Calculations on Cl$_{12}$Mg$_{5}$Mn (C2/m) with hybrid DFT (HSE06) yield a theoretical E$_{g}$ of 5.58 eV.
With DFT (r2SCAN), we obtain for B$_{2}$BaLaPt$_{8}$ (P6/mmm) a rigidity modulus of 60.9 GPa, a Young modulus of 164 GPa, a Poisson ratio (ν) of 0.34, a D$_{calc}$ of 15.1 g/cm3, a bulk modulus B of 175 GPa and a universal anisotropy index (5G_V/G$_{R}$ + K$_{V}$/K$_{R}$ − 6) of 0.17.
Calculations on ClCrGd$_{8}$Te$_{13}$ (Cmc2$_{1}$) with r2SCAN+rVV10 yield a first-neighbor distance r(Cr–Te) of 2.69 Å, a first-neighbor distance r(Gd–Cl) of 2.81 Å and a first-neighbor distance r(Gd–Te) of 3.08 Å.
With DFT (r2SCAN), we obtain for NaAlSe2 (I4/mcm) an electron density-of-states effective mass of 0.22 m0, a N$_{C}$ (300 K) of 2.6e+18 cm⁻³, an energy separation to the next conduction band of 1.33 eV, a hole effective mass of 0.89 m0, a density of states effective mass of holes of 1.2 m0 and an effective density of states at the valence band edge at 300 K of 3.1e+19 cm⁻³.